Simulation summary

FeCoRuGe (R3m, rhombohedral) by DFT-LDA => mean density of states in a window of roughly ±0.4 eV centred on E_F 0.962 states/eV per atom, spin polarisation near the Fermi level -50.80 %, max. atomic spin moment m_s 2.721 Bohr magnetons
GaAlPAs (Cm, monoclinic) by r2SCAN meta-GGA => crystallographic density D_x 3.904 g/cm³, mean nearest-neighbour distance 2.395 angstrom, unit cell dimension a 17.15 angstrom, length of lattice vector b 3.936 angstrom, c-axis lattice parameter 7.871 angstrom, cell angle beta (conventional cell) 103.3 deg
AgYPo2 (R-3m) by DFT (PBEsol) => atomic volume 29.9 Å3/atom
sodium hexafluorotantalate (NaTaF₆) (P4₂/mcm, tetragonal) by DFT (PBEsol) (remark: doubtful) => average distance from the Na site to its 4 nearest neighbors 2.340 angstrom
3R-copper indium oxide, +1.5% shear strain between [1-100] and [11-20] by HISS => calculated minimum vertical band gap 3.684 eV, energy difference ΔE with respect to the unstrained lattice 0.596 meV per atom, tangential stress 0.943 GPa
La2Bi2O4I3Br (I4mm) by G0W0+BSE => real part of the complex refractive index at 589 nm with excitonic effects 2.425
HfPd₂In (P4/mmm, tetragonal), -0.8% biaxial strain in the (001) plane by r2SCAN meta-GGA => relative change in the (001) interplanar spacing 0.976 %
Na₂SrSiSe₄ (I4̄2m, tetragonal) by HSE06 hybrid DFT => calculated energy band gap 3.18 eV
Rh6PdCu (C2/m) by MACE-MPA-0 (machine-learned potential) => atomic volume 14.0 Å3/atom
Ge₃Si₄C₃ (Cm, monoclinic), at 16 GPa by PBEsol+D3(BJ) (remark: doubtful: the k-mesh, or the interpolation on it, may be too coarse) => mean density of states in a window of roughly ±0.2 eV centred on E_F 0.122 states/eV per atom
PdAuSn₆ (R3̄, rhombohedral) by PBEsol+SOC => mean density of states in a window of roughly ±0.2 eV centred on E_F 0.451 states/eV per atom
TaCoIrAl₅ (P2, monoclinic), P2 order by DFT (PBEsol) => calculated energy band gap 0.00 eV
Ca₂LaRuO₆ (P1̄, triclinic) by r2SCAN+rVV10 => max. atomic spin moment m_s 2.154 Bohr magnetons
Ti₇Mo₆ (R3̄m, rhombohedral) by r2SCAN meta-GGA => formation energy per atom 0.00 eV per atom
Ta₂MoS₄Se₂ (P3m1, trigonal) by DFT-LDA => mean density of states in a window of roughly ±0.2 eV centred on E_F 0.585 states/eV per atom
Y₆TaO₁₂ (R3̄, rhombohedral) by MACE-MPA-0 (machine-learned potential) (remark: without LO-TO splitting) => highest phonon wavenumber at q = 0 (without LO–TO splitting) 719 cm⁻¹
titanium orthosilicate (TiSiO₄) (Cmmm, orthorhombic) by AM05 => reciprocal of the direction-averaged inverse hole effective mass 1.720 mₑ, Hill shear modulus 144.9 GPa, modulus of elasticity (Hill average) 365.1 GPa, isotropic Poisson ratio (VRH) 0.260, v_L (polycrystal) 10.27 km/s
SrTeSe₂ (P4mm, tetragonal) by BEEF-vdW (remark: without LO-TO splitting) => highest phonon wavenumber at q = 0 (without LO–TO splitting) 135 cm⁻¹
Heusler FeNi₂Ga, spins up-up-down-down by mTASK => mean density of states in a window of roughly ±0.4 eV centred on E_F 0.697 states/eV per atom, max. atomic spin moment m_s 3.382 Bohr magnetons
MgZn₆S₆Se (R3m, rhombohedral), at 1 GPa by DFT (PBEsol) => electron effective mass 0.17 mₑ
stannite-type CuMn₂InSe₄ (I4̄2m, tetragonal) by r2SCAN+rVV10 => reciprocal of the direction-averaged inverse hole effective mass 0.743 mₑ, max. atomic spin moment m_s 4.330 Bohr magnetons
Hf₂MnRh (P4/mmm, tetragonal) by r2SCAN meta-GGA => mean density of states in a window of roughly ±0.2 eV centred on E_F 0.255 states/eV per atom, Hill shear modulus 85.80 GPa, modulus of elasticity (Hill average) 223.6 GPa, elastic stiffness coefficient c11 334.3 GPa, elastic stiffness coefficient c12 121.7 GPa, elastic stiffness coefficient c13 111.3 GPa
CZGS (Cu₂ZnGeS₄) (Ama2, orthorhombic), +1.5% biaxial strain in the (100) plane by DFT (PBEsol) => atomic volume 18.7 Å3/atom
Li₂MgI₄ (Cmmm, orthorhombic) by rSCAN => electron effective mass 0.45 mₑ